First-principles data

formula	space group	system	theory	remark	isotropic ²⁹Si hyperfine coupling a [MHz]	axial ²⁹Si hyperfine coupling b (A∥ = a + 2b) [MHz]
beta-silicon nitride	-	Mn dopant on a Si site, charge 0, spin 3/2, about Cs symmetry, nucleus: Si with 4 N at 1.72 to 1.74 Å, 3.07 Å from the atom with the most spin	DD-PBE0 on HSE06 geometries	the isotropic part lacks core polarization	-2.52	-0.61
diamond cubic Si	Fd-3m	interstitial Fe, charge 0, spin 1, about Td symmetry, nucleus: Si with 4 Si at 2.35 to 2.38 Å and 1 Fe at 2.74 Å, 2.74 Å from the atom with the most spin, mean of 6 alike	PBEsol on HSE06 geometries	the isotropic part lacks core polarization	-6.29	0.73